DFT results

[rev-vdW-DF2] SrPd2ZnAl in I-4m2, (100) slab, 8.3 Å thin film: density of states within about 0.2 eV of the Fermi level = 0.488 states/eV per atom
[optPBE-vdW] ZrAgAl in P-62m, (10-10) slab, 11.7 Å thin film: density of states within about 0.2 eV of the Fermi level = 0.823 states/eV per atom